Calculated properties

1. orthorhombic tin germanide (SnGe) [I2$_{1}$2$_{1}$2$_{1}$]: optB88-vdW electronic DOS in a window of about ±0.2 eV centered on the Fermi energy 0.078 states/eV per atom
2. tetragonal MgTaPt$_{2}$ intermetallic [P4/mmm]: DFT-HSE06 electronic DOS in a window of about ±0.2 eV centered on the Fermi energy 0.278 states/eV per atom, Fermi-surface average of v$_{F}$ 8.158 10⁵ m/s
3. tetragonal barium nickel silver nitride (Ba$_{2}$NiAgN) [P4/mmm]: DFT-r2SCAN electronic DOS in a window of about ±0.2 eV centered on the Fermi energy 0.507 states/eV per atom, free-carrier plasma energy averaged over all directions 3.341 eV, ω$_{p}$ (basal plane) 2.898 eV, unscreened plasma frequency along c 4.087 eV, directionally averaged resistivity–mean free path product 22.79 10⁻¹⁶ Ω m², basal-plane ρλ 32.52 10⁻¹⁶ Ω m²
4. La2TiNbGe2 [P-4m2], +1% biaxial strain in the (001) plane: DFT-PBEsol electronic DOS in a window of about ±0.2 eV centered on the Fermi energy 1.073 states/eV per atom, E(ε) − E(0) 1.728 meV/atom, average of the two in-plane principal stresses (tension taken as positive) 1.001 GPa
5. monoclinic titanium vanadium nitride (Ti$_{2}$V$_{2}$N$_{3}$) [C2/m]: DFT-PBEsol (remark: doubtful: the average over energy may be far from the value at the Fermi level itself, and can even change the other way) electronic DOS in a window of about ±0.2 eV centered on the Fermi energy 0.515 states/eV per atom
6. orthorhombic Sn$_{3}$Si$_{6}$C [Imm2], biaxially strained by +1% in the (001) plane: TASK electronic DOS in a window of about ±0.2 eV centered on the Fermi energy 0.129 states/eV per atom
7. Ca4La4IrRu [I4/mmm], -1% biaxial strain in the (001) plane: DFT-r2SCAN electronic DOS in a window of about ±0.2 eV centered on the Fermi energy 0.834 states/eV per atom, E(ε) − E(0) 2.148 meV/atom, average of the two in-plane principal stresses (tension taken as positive) -0.904 GPa
8. A15 V$_{3}$Al, +1.5% strain along [110], no Poisson relaxation: DFT (LDA) electronic DOS in a window of about ±0.2 eV centered on the Fermi energy 1.829 states/eV per atom, largest single-site spin moment (m$_{max}$) 0.000 μB
9. rhombohedral HgGaSSe [R3m]: rVV10 electronic DOS in a window of about ±0.2 eV centered on the Fermi energy 0.625 states/eV per atom
10. tetragonal Ba$_{2}$ZnCd intermetallic [P4/mmm]: mBEEF electronic DOS in a window of about ±0.2 eV centered on the Fermi energy 0.779 states/eV per atom, Fermi-surface average of v$_{F}$ 5.259 10⁵ m/s
11. orthorhombic K$_{2}$VI$_{3}$F [Immm]: DFT-PBEsol electronic DOS in a window of about ±0.2 eV centered on the Fermi energy 0.383 states/eV per atom, spin polarization around the Fermi energy 100 %, largest single-site spin moment (m$_{max}$) 2.291 μB
12. In4HgSeTe2 [P2/m], at 2 GPa: DFT-HSE06 (remark: doubtful: differences from other cells or methods may come from unequal k-meshes, smearings or other settings) electronic DOS in a window of about ±0.2 eV centered on the Fermi energy 0.328 states/eV per atom